Q: What does HSE06 give for Pb2CuZnO4 (P4/mmm)?
A: The volume is 16.0 Å³/atom.

Q: What does OFR2 give for PdNiTe4 (P2/m)?
A: The density of states within about 0.2 eV of the Fermi level is 0.487 states/eV per atom.

Task: estimate the GFN1-xTB (tight binding) result for PbGe2Si5 (I-42m).
Answer: lowest optical phonon at the zone centre (negative if imaginary) 53.43 cm⁻¹

Q: What does PBEsol give for Cs5H3F2 (C2/m) (+1.2% biaxial strain in the (001) plane)?
A: The static dielectric constant is 10.6.

Task: estimate the TPSSh result for GaAlN2 (R-3m) (under an applied pressure of 1.5 GPa).
Answer: calculated band gap 3.44 eV

Task: estimate the r²SCAN+rVV10 result for LiSbS (P2_1/m).
Answer: volume 23.0 Å³/atom

Task: estimate the PBEsol result for ZnHg3SSe2Te (Pmm2).
Answer: formation energy -0.28 eV/atom

Q: What does r²SCAN give for ZrTi2Ru3 (P4/mmm)?
A: The lattice constant a is 3.128 Å, the lattice constant c is 9.432 Å, the density is 8.819 g/cm³ and the mean distance to the nearest neighbour is 2.694 Å.

Q: What does BLYP give for Mg4ZnS2Se3 (Imm2) (-1.5% equibiaxial strain in (001))?
A: The calculated smallest direct gap is 2.635 eV.

Task: estimate the r²SCAN result for Hf3TaN4 (Pmm2) (+2.25% uniaxial deformation along [100]).
Answer: longest distance from Hf to its first shell of neighbours 2.294 Å and mean transverse strain -0.460 %

Task: estimate the r²SCAN result for BeZn2Te3 (P3m1) (under an applied pressure of 1 GPa).
Answer: volume 26.1 Å³/atom

Q: What does PET-OMat-S (machine-learned potential) give for YMn2Si2 (I4/mmm)?
A: The formation energy is -0.66 eV/atom.